First-principles data

wurtzite AlN, H–Zn complex (H_i–Zn_Al), net spin 1 μB at charge -1 and 0 μB at charge -2 by r²SCAN (remark: one charge is never the lowest (negative U); the pair isn't bound at some charges; this method missed its lab check) -> (-1/-2) double acceptor level above the valence band 2.35 eV, (-1/-2) double acceptor level below the conduction band 2.56 eV
cubic GaSb, H–vacancy complex (H_i–V_Sb), in its lowest form at each charge by HSE (remark: not checked against measurements) -> (+2/0) transition level above the valence band 0.25 eV, pressure coefficient of the energy separation from the VBM up to the (+2/0) level -109 meV/GPa, pressure coefficient of the (+2/0) transition level relative to the conduction band, as depth below the CBM 262 meV/GPa
MgZn3Se4 (P-43m), Mg-site Pt (PtMg), an ordered alloy by HSE (remark: spin-orbit coupling matters here, and is left out; less sure for a partly filled d or f shell; a charge may not be stable; the host's gap may be too narrow) -> (-1/-2) double acceptor level above the valence band 2.53 eV, (-1/-2) double acceptor level below the conduction band 0.11 eV
cubic BAs (F-43m), Cd on B's site by HSE (remark: not converged with the cell's size; a charge may not be stable; not checked against measurements) -> (+1/0) donor level above the valence band 0.10 eV, (+1/0) donor level below the conduction band 1.73 eV
zinc-blende CdTe (F-43m), Cd-site Sb (SbCd) by HSE (remark: spin-orbit coupling matters here, and is left out) -> (+1/0) donor level above the valence band 1.36 eV, (+1/0) donor level below the conduction band 0.21 eV
α-quartz SiO2 (P3221), H–Hf complex (H_i–Hf_Si), in its lowest form at each charge by DD-r2SCAN (remark: not checked against measurements) -> (+1/-1) transition level above the valence band 6.61 eV, pressure coefficient of the energy separation from the VBM up to the (+1/-1) level 40 meV/GPa, pressure coefficient of the (+1/-1) transition level relative to the conduction band, as depth below the CBM 89 meV/GPa
corundum (Al2O3), O-site C (CO), net spin 1 μB at charge -1 and 0 μB at charge -2, in a metastable form at charge -1 by DD-r2SCAN -> (-1/-2) double acceptor level above the valence band 5.41 eV, (-1/-2) double acceptor level below the conduction band 4.74 eV
Si-I, Bi–Au complex (BiSi–AuSi), in its lowest form at each charge by r²SCAN (remark: the spin is unsure) -> (+1/0) donor level above the valence band 0.11 eV, pressure coefficient of the energy separation from the VBM up to the (+1/0) level -4 meV/GPa, pressure coefficient of the (+1/0) transition level relative to the conduction band, as depth below the CBM -14 meV/GPa
Cl_Se–V_Se complex with both defects in the same Se plane of free-standing monolayer 2H-MoSe2 by rev-vdW-DF2 (remark: such values missed their lab check) -> (+1/0) donor level above the valence band 0.53 eV, (+1/0) donor level below the conduction band 0.97 eV, (+1/0) charge transition level relative to the vacuum level -5.01 eV, (0/-1) acceptor level above the valence band 1.48 eV, (0/-1) acceptor level below the conduction band 0.02 eV, (0/-1) charge transition level relative to the vacuum level -4.06 eV
wurtzite GaN, vacancy–P complex (VN–PN), net spin 0 μB at charge +3 and 1 μB at charge +2 by HSE (remark: one charge is never the lowest (negative U)) -> (+3/+2) triple donor level above the valence band 0.50 eV, (+3/+2) triple donor level below the conduction band 2.72 eV
cubic Sc2O3, interstitial H (H_i), net spin 0 μB at charge +1 and 1 μB at charge 0 by r²SCAN (remark: one charge is never the lowest (negative U); this method missed its lab check) -> (+1/0) donor level above the valence band 4.40 eV, (+1/0) donor level below the conduction band 0.03 eV
MgZnO2 (Pmc21), Mg-site Ir (IrMg), an ordered alloy by HSE (remark: spin-orbit coupling matters here, and is left out; less sure for a partly filled d or f shell; a charge may not be stable; the host's gap may be too narrow) -> (0/-1) acceptor level above the valence band 3.78 eV, (0/-1) acceptor level below the conduction band 0.09 eV
InGaZnO4 (P2/m), Hf on In's site next to a vacancy of Ga, with its cations ordered, on the In site with 6 O neighbours at a mean 2.19 Å, net spin 1 μB at charge -1 and 0 μB at charge -2 by HISS (remark: this method missed its lab check) -> (-1/-2) double acceptor level above the valence band 2.01 eV, (-1/-2) double acceptor level below the conduction band 2.03 eV
rutile SnO2, Sn-site Os (OsSn), net spin 0 μB at charge +2 and 1 μB at charge +1, in a metastable form at charge +1 by DD-r2SCAN (remark: a lower electronic state was found) -> (+2/+1) double donor level above the valence band 1.44 eV, (+2/+1) double donor level below the conduction band 2.55 eV
zinc-blende ZnSe, Se-site Ge (GeSe) by r2SCAN with HSE06 band edges (remark: a charge may not be stable; an unsure finite-size correction; may be too deep; the host's gap may be too narrow) -> (+4/+2) transition level above the valence band 0.15 eV, (+4/+2) transition level below the conduction band 2.27 eV
bixbyite In2O3 (Ia-3), In-site Os (OsIn), on the In site with 6 O neighbours at a mean 2.18 Å, net spin 2 μB at charge +3 and 3 μB at charge +2, in a metastable form at charge +3 by DD-r2SCAN (remark: the host itself traps this carrier about as well) -> (+3/+2) triple donor level above the valence band 0.56 eV, (+3/+2) triple donor level below the conduction band 2.96 eV
3C-SiC, Si-site Zn (ZnSi), net spin 1 μB at charge -1 and 0 μB at charge -2 by r²SCAN (remark: this method missed its lab check) -> (-1/-2) double acceptor level above the valence band 1.05 eV, (-1/-2) double acceptor level below the conduction band 0.68 eV
wurtzite BeO (P63mc), F–F complex (FO–FO), in its lowest form at each charge by DD-r2SCAN (remark: not checked against measurements) -> (0/-2) transition level above the valence band 9.63 eV, pressure coefficient of the energy separation from the VBM up to the (0/-2) level 29 meV/GPa, pressure coefficient of the (0/-2) transition level relative to the conduction band, as depth below the CBM 22 meV/GPa
cubic Dy2O3, interstitial Co (Co_i) by DD-RSH-CAM (remark: a lower state may be missing; less sure for a partly filled d or f shell; an unsure finite-size correction; the carriers may be the host's own; a charge may not be stable; the host's gap may be too wide; this method missed its lab check) -> (+5/+3) transition level above the valence band 0.82 eV, (+5/+3) transition level below the conduction band 5.90 eV
HfZrO4 (P-1), Rh on Hf's site, an ordered alloy by HSE (remark: less sure for a partly filled d or f shell; the host's gap may be too narrow) -> (+1/0) donor level above the valence band 0.93 eV, (+1/0) donor level below the conduction band 4.52 eV, (0/-1) acceptor level above the valence band 1.78 eV, (0/-1) acceptor level below the conduction band 3.67 eV
2H-WSe2 (P63/mmc), interstitial Mo by r2SCAN+rVV10 with HSE06 band edges (remark: a lower state may be missing; less sure for a partly filled d or f shell) -> (0/-1) acceptor level above the valence band 1.28 eV, (0/-1) acceptor level below the conduction band 0.22 eV
YAG (Y3Al5O12), Al-site Re (ReAl), on the 16a site with 6 O neighbours at a mean 1.92 Å by G0W0 from r2SCAN + r2SCAN relaxation energies (remark: spin-orbit coupling matters here, and is left out; less sure for a partly filled d or f shell; an unsure finite-size correction; the carriers may be the host's own; a charge may not be stable; the host's gap may be too narrow; not converged with the cell's size; not checked against measurements) -> (+4/+3) transition level above the valence band 0.84 eV
iridium interstitial in amorphous SiOCN with 11% hydrogen, mean over cells' lowest sites by PBEsol on r2SCAN geometries (remark: not checked against measurements; the glass is a bond-switching model; charge or spin leaves the guest in some cells; inside a band) -> (+3/+2) triple donor level above the valence band -0.73 eV
InAl3P4 (P-43m), In-site Rh (RhIn), an ordered alloy by DD-RSH-CAM (remark: less sure for a partly filled d or f shell; a charge may not be stable) -> (+2/+1) double donor level above the valence band 0.22 eV, (+2/+1) double donor level below the conduction band 2.33 eV, (-1/-2) double acceptor level above the valence band 2.46 eV, (-1/-2) double acceptor level below the conduction band 0.09 eV